Simulation summary

Task: estimate the PET-OMat-S (machine-learned potential) result for FeV3 [Pm-3n, cubic].
Answer: cell volume per atom 13 Å³/atom